First-principles data

Task: estimate the transition-state theory on PBEsol with r²SCAN+rVV10's prefactor result for a single Ti adatom at a type-A step edge (square microfacet) of Re(0001) (remark: the same calculation in r2SCAN+rVV10 missed its lab check on barriers).
Answer: hop frequency per pathway on the terrace at 25 °C 1.4e+10 s⁻¹ and hop frequency per pathway on the terrace at 100 °C 3.9e+10 s⁻¹

Q: What does r²SCAN on HSE06 geometries give for a Zn-on-Al substitution neighboring a F-on-O substitution (Zn_Al–F_O) in α-Al2O3 (charge state -1, total spin 1/2, approximate point group C1) (remark: this charge is never the stable one)?
A: The total spin population on the Al atoms is 0.26 electrons, the total spin population on the F atoms is 0.15 electrons, the total spin population on the O atoms is 0.36 electrons and the total spin population on the Zn atoms is 0.23 electrons.

Q: What does HSE06-D3//r²SCAN+rVV10 give for Ge(100)-(2×1) with one SH and one H on each dimer (SH all on the same side of the row) and adsorbed O2 (coverage 0.78 per nm², reacted: 2 of its O on 1 Ge, inserted into a surface bond, and in the surface 1 Ge-Ge bond opened) (remark: not checked against measurements; other products may be lower)?
A: The reactive chemisorption energy, gas-phase reference (negative = exothermic) is -1.23 eV.

Task: estimate the r²SCAN+rVV10 result for monoclinic (P21/c) Hf0.5Zr0.5O2 with Mg on 3.12% of the cation sites and Ta on 6.25% of the cation sites (stress-free, one quasi-random Zr15Hf14Ta2MgO64 cell).
Answer: average Born effective charge of Ta 6.22 e, average Born effective charge of Hf 5.19 e, average Born effective charge of Zr 5.26 e, average Born effective charge of Mg 2.40 e and average Born effective charge of O -2.60 e

Q: What does TASK on r²SCAN+rVV10 geometries give for a shorted capacitor of polar (Pca21) Hf0.5Zr0.5O2 (001) between Mo(110) electrodes (8 cation planes thick, ordered alloy, bcc Mo strained to fit the film, abrupt single-domain model, polarization counted from cubic fluorite, with Al in place of the metal of the electrode's first plane at its top interface, polarized away from the top interface) (remark: not checked against measurements; an electrode reconstructed)?
A: The out-of-plane E-field in the film (negative if depolarizing) is 1.1 MV/cm.

Q: What does rev-vdW-DF2 give for SnO (P4/nmm) (litharge structure)?
A: The cell parameter a is 3.844 angstrom and the c-axis length is 4.871 angstrom.
Measurements on it find a = 3.8, c = 4.82 Å (B10 or B11 type).

Q: What does r²SCAN molecular dynamics give for the recoil ejection of GaF from the surface of rearranged form of fluorinated β-Ga2O3(010), with terminal F and bridging F (outward-normal kick to the whole GaF group incl. shared ligands, 2 Ga-O, 3 Ga-F and 1 F-Ga bonds to the surface, Ga 1.57 Å below the highest atom, 1.37 nm² cell, 0 K, one trajectory, 14.49 eV recoil, departing fragment = kicked atoms plus ligands that stayed on them, minus any that broke away)?
A: The m_sph of the departing fragment at t = 112.87 fs is 0.00 μ_B, the m_sph of the departing fragment at t = 143.93 fs is 0.00 μ_B, the m_sph of the departing fragment at t = 164.51 fs is 0.14 μ_B, the m_sph of the departing fragment at t = 185.03 fs is 0.00 μ_B and the m_sph of the departing fragment at t = 211.72 fs is 0.00 μ_B.

Q: What does HSE06 ΔSCF on r²SCAN+rVV10 geometries give for a Si atom (in C3H9Si; bonded to 3 C, and to Si of the surface) of reacted SiMe3Cl (split into C3H9Si (on Si) and Cl (on Si)) on (2×2) adatom and rest-atom reconstruction of bare Si(111) (coverage 0.65 × 10¹⁴ cm⁻²) (remark: not checked against measurements; the real surface's full reconstruction is left out; other products may be lower)?
A: The shift of the silicon 2p3/2 binding energy from that of silicon bonded to 3 C and one Cl in trimethylsilyl chloride vapour is -2.35 eV.

Q: What does PBEsol on HSE06 geometries give for a Zr-on-Al substitution neighboring a Sc-on-Al substitution (Zr_Al–Sc_Al) in wurtzite AlN (charge -1, spin 1, about Cs symmetry, nucleus: Al with 4 N at 1.84 to 1.90 Å, 3.19 Å from the atom with the most spin, mean of 2 alike) (remark: the isotropic part lacks core polarization)?
A: The isotropic ²⁷Al HFCC is 2.82 MHz and the ²⁷Al dipolar hyperfine coupling b (A∥ = a_iso + 2b) is 0.39 MHz.

Task: estimate the LAK on r²SCAN geometries result for a Ga atom (bonded to 4 O; 3.54 Å from the defect) at an O vacancy holding one H (charge +1; as H on metal; the missing O was bonded to 2 Ga and 1 Zn; nearest metals Ga at 1.7 Å, Ga at 2.2 Å, Zn at 2.7 Å, Ga at 2.9 Å and Ga at 3.5 Å) in a-In–Ga–Zn–O with cation ratio In:Ga:Zn = 1:4:1 (remark: such values missed their lab check; a learned potential made the glass; the sign means little, as η is near 1).
Answer: ⁷¹Ga NMR quadrupolar coupling parameter C_Q 17.0 MHz

Q: What does LAK on r²SCAN geometries give for an O atom (bonded to 2 In, 1 Ga and 1 Zn; 3.42 Å from the defect) at an O vacancy with one H 3.8 Å away (charge -1; as H on metal; the missing O was bonded to 3 Ga; the metals nearest to the vacant site are Ga at 1.4 Å, In at 2.1 Å, Zn at 2.4 Å, Ga at 3.3 Å and Ga at 3.4 Å) in a-In–Ga–Zn–O with cation ratio In:Ga:Zn = 1:3:2 (remark: such values missed their lab check; a learned potential made the glass; metals trap two of the electrons, and in HSE06 such forms are almost never as stable as charge +1)?
A: The ¹⁷O QCC (C_Q) is -1.94 MHz.

Task: estimate the HSE result for an O vacancy near the interface of orthorhombic HfO2(100) on amorphous SiO2 (5.7 Å into the amorphous SiO2 from interface 1, at a site bonded to 2 Si) (remark: one site in one model).
Answer: net magnetic moment (spin only) in charge state -2 0.00 μ_B and smallest Si-Si interatomic distance across the vacant site (charge state -2) 4.83 angstrom

Task: estimate the G0W0@ωB97X-D3(BJ)//ωB97X-D3(BJ) result for gaseous RuH2Cl (name: chlorodihydridoruthenium) (remark: not checked against measurements; a species has a lower, rearranged form).
Answer: binding energy of occupied level 1, counted from the highest, with levels of like energy grouped 8.7 eV, binding energy of occupied level 2, counted from the highest, with levels of like energy grouped 9.1 eV, binding energy of occupied level 3, counted from the highest, with levels of like energy grouped 9.2 eV, binding energy of occupied level 4, counted from the highest, with levels of like energy grouped 9.6 eV, binding energy of occupied level 5, counted from the highest, with levels of like energy grouped 9.7 eV and binding energy of occupied level 6, counted from the highest, with levels of like energy grouped 11.4 eV

Q: What does r²SCAN give for a freestanding 1.04-nm-thick (111)-oriented thin film of AuAl2 (Fm-3m) (9-atomic-layer slab, Al-terminated on both sides, unrelaxed spacing of 0.87 Å to the subsurface Au layer)?
A: The Fermi-level DOS per atom is 0.503 states/(eV atom).

Task: estimate the HSE result for O on F's site in CaF2 (Fm-3m) (net spin 1 μB at charge +2 and 0 μB at charge +1) (remark: such values missed their lab check).
Answer: effective vibrational quantum ħΩ at charge +2 along the generalized coordinate Q between charge states +2 and +1 30 meV, Franck–Condon relaxation energy in charge state +1 after a vertical transition from charge state +2 2.58 eV, Huang–Rhys factor on the q = +1 potential energy surface, starting from the q = +2 structure 77, effective vibrational quantum ħΩ at charge +1 along the generalized coordinate Q between charge states +2 and +1 30 meV and spectral width of the emission at T = 0 K (e⁻ capture, initial q = +2) 0.77 eV

Q: What does harmonic transition-state theory on optB88-vdW//rev-vdW-DF2 give for the reaction SiH3N(CH3)2* → N(CH3)2* + SiH3* on Si-terminated CoSi2(111) precovered with 2.7 Me-amd per nm² (1.49 nm² cell, Me-amd: N,N'-dimethylacetamidinate) (remark: the same calculation in rev-vdW-DF2 missed its lab check on clean surfaces' barriers; an adsorbed state may be short-lived; the layer has a lower arrangement that the search missed; the layer rearranges into a higher form than its reference, and a lower one may exist; only an estimate, as no saddle converged; may be too fast, as any rise to the separated fragments isn't counted)?
A: The 200 °C forward rate constant, log10(k/s⁻¹) is -2.2, the 300 °C forward rate constant, log10(k/s⁻¹) is 0.0 and the 400 °C forward rate constant, log10(k/s⁻¹) is 1.5.

Q: What does r²SCAN-D4//ωB97X-D3(BJ) give for the gas-phase dissociation AsCl2(hmds) → AsCl(hmds) + Cl (hmds: bis(trimethylsilyl)amido) (remark: not checked against measurements)?
A: The ΔE_diss(0 K) is 3.21 eV.

Q: What does LAK on r²SCAN geometries give for an O atom (bonded to 1 In and 2 Ga; 2.77 Å from the defect) at an O vacancy holding one H (charge -1; as H on metal; the missing O was bonded to 1 In and 2 Ga; nearest metals Ga at 2.0 Å, Ga at 2.2 Å, In at 2.3 Å, In at 2.8 Å and In at 3.5 Å) in amorphous In-Ga mixed oxide with a molar In-to-Ga ratio of 1:1 (remark: such values missed their lab check; a learned potential made the glass; metals trap two of the electrons, and in HSE06 such forms are almost never as stable as charge +1; includes a lasting rearrangement of the glass)?
A: The ¹⁷O QCC (C_Q) is -4.95 MHz.

Q: What does r²SCAN+rVV10 give for tetragonal P42/nmc HfO2 with Al and V substituting 9.38% and 9.38% of the cations, respectively (stress-free, Hf26Al3V3O64 SQS supercell, one configuration) (remark: not checked against measurements; the tetragonal cell is distorted, and is tetragonal only on average)?
A: The BH is 146 GPa and the VRH shear modulus is 61 GPa.

Task: estimate the ωB97M-V//ωB97X-D3(BJ) result for the gas-phase dissociation SiI(NMe2)3⁺ → SiI(NMe2)2 + NMe2⁺ (rearranged) (remark: not checked against measurements).
Answer: dissociation energy at 0 K 2.25 eV

Task: estimate the rev-vdW-DF2 result for Mo(PF3) adsorbed on Mo/N-terminated β-Mo2N(001) (remark: this method missed its lab check).
Answer: reaction energy to form it from solid molybdenum and gaseous HF, PH3 and H2 -1.11 eV

Q: What does PBEsol ΔSCF on r²SCAN geometries give for a Hf atom (bonded to 6 O at 2.02 to 2.19 Å; 2.0 Å from the defect's centre; 3.4 Å into the monoclinic HfO2(010) from the electrode's outer plane) at an O vacancy (4.1 Å into the monoclinic HfO2(010) from the electrode's outer plane) in a stack of MIM structure with a monoclinic HfO2(010) dielectric, TiN(001) electrodes and 7.5 × 10¹⁴ cm⁻² of excess O (remark: atoms' shifts narrowly missed their lab check; one small model of the interface; includes a wider rearrangement of the stack; atoms move off their sites; the defect has rebonded away from its first site; a lower structure may be missing; the frozen core made Hf's shifts 21% too large in test molecules)?
A: The ΔEB(Hf 4f) relative to the same atom in the defect-free system is 0.31 eV, the Hf 4f binding-energy shift excluding final-state screening, vs. the same atom with no defect is 0.35 eV and the final-state term of ΔEB(Hf 4f) relative to the same atom in the defect-free model is -0.04 eV.

Task: estimate the DD-r²SCAN result for Cu on Ti's site in rutile TiO2 (P42/mnm) (net spin 3 μB at charge 0 and 2 μB at charge -1) (remark: the same atoms are lower as another defect; depends on the cell's size; such values missed their lab check).
Answer: vertical emission energy for radiative capture of an electron by the defect in charge state 0 1.82 eV

Task: estimate the harmonic transition-state theory on r²SCAN+rVV10//rev-vdW-DF2 result for the reaction Al(CH3CH(CH2)CH3)(iPr-amd)* → Al(CH3CH(CH2)CH3)* + iPr-amd* on Al/Cu-terminated η2-CuAl(001) (axes b < c < a) (iPr-amd: N,N'-diisopropylacetamidinate) (remark: the same calculation in rev-vdW-DF2 missed its lab check on barriers).
Answer: 200 °C forward rate constant, log10(k/s⁻¹) 2.3, 300 °C forward rate constant, log10(k/s⁻¹) 4.4, 400 °C forward rate constant, log10(k/s⁻¹) 5.8 and log10 of the reverse rate constant in s⁻¹ at 300 °C, per site at unit coverages 6.2

Q: What does ωB97M-V/C-PCM//B3LYP-D4 give for H3O⁺-assisted cleavage of the Si–Ge bond by HF in water for the SiH2(OH)-GeH3 cluster model of SiGe (associative mechanism, not the lowest pathway located, 3 additional explicit waters, preformed etchant complex at 1 mol/L) (remark: this method missed its lab check; ωB97M-V's barriers for Ge and SiGe are far above those from measured etch rates)?
A: The largest free energy barrier at 25 °C measured from the reactants or any preceding minimum is 116.3 kJ/mol.

Q: What does PBE0-D3(BJ)//ωB97X-D3(BJ) give for the prereaction complex for gas-phase formation of RuHF(CO)3 from Ru(CO)3 and HF by oxidative addition (OA) (2S+1 = 1) (remark: not checked against measurements)?
A: The H − H(separated reactants) at 298 K is -47.1 kJ/mol.

Q: What does HSE give for N on P's site next to O on P's site in zinc-blende GaP (F-43m) (charge 0, spin 1/2, about Cs symmetry, nucleus: N with 4 Ga at 2.02 to 2.05 Å, part of the defect, 2.05 Å from the atom with the most spin)?
A: The ¹⁴N principal hyperfine coupling constant (smallest in magnitude) is 34.3 MHz, the ¹⁴N HFC principal value Aii (second largest in magnitude) is 34.4 MHz, the largest-magnitude principal component of the nitrogen-14 hyperfine interaction is 44.0 MHz and the part of the ¹⁴N hyperfine constant a_iso due to core-electron spin polarization is -2.72 MHz.

Q: What does PBE0-D3(BJ) on r²SCAN+rVV10 geometries give for the reaction Sn-O + HBr → Sn-Br + H-O of one molecule with one Sn-O bond in vitreous SnO2 (one bond selected for low ETS, r = 2.04 Å, CN(attacked Sn) = 6 O, CN(leaving O) = 3 Sn, θ(Sn–O–Sn) = 100° and 121° relative to the bond) (remark: the same calculation in r2SCAN+rVV10 missed its lab check on reaction energies; a learned potential made the glass; other bonds change too; the search is unsure in glasses with a metal; the molecule splits at another bond first; the attacked bond doesn't fully break)?
A: The reaction energy relative to the gas-phase molecule and the pristine glass (negative = exothermic) is 0.32 eV.

Task: estimate the r²SCAN molecular dynamics result for one impact of a neutral 50 eV Ar atom on bare α-quartz SiO2(0001) with surface bonds closed into ≡Si–O–Si≡ bridges (normal impact, in-plane distance from the aim point 1.66 Å for outermost-layer O and 1.59 Å for O at depth 0.2 Å, sample at 0 K, depths referenced to the topmost host atom, negative outward) (remark: the total energy wasn't well conserved; one trajectory, not a mean).
Answer: instantaneous projectile kinetic energy (t = 549.8 fs) 0.02 eV

Task: estimate the r²SCAN with semicore states result for an In atom (bonded to 6 O at 2.07 to 2.43 Å) in amorphous In2O3 (defect-free, quenched sample 6) (remark: such values missed their lab check, which had only other elements; a learned potential made the glass).
Answer: ¹¹⁵In quadrupolar coupling constant C_Q -361 MHz

Task: estimate the r²SCAN result for interstitial B at the (114)[1-10] symmetric tilt grain boundary in C11b WSi2 (0.82 nm² per solute atom) (remark: not checked against measurements).
Answer: interstitial segregation energy from bulk WSi2 at the lowest-energy segregation site (negative if exothermic) -1.85 eV

Q: What does LAK on r²SCAN geometries give for an In atom (bonded to 5 O at 2.09 to 2.20 Å) in amorphous In-Ga mixed oxide with a molar In-to-Ga ratio of 3:1 (defect-free, melt-quenched sample 8) (remark: such values missed their lab check, which had only other elements; a learned potential made the glass)?
A: The ¹¹⁵In quadrupolar coupling constant C_Q is -162 MHz.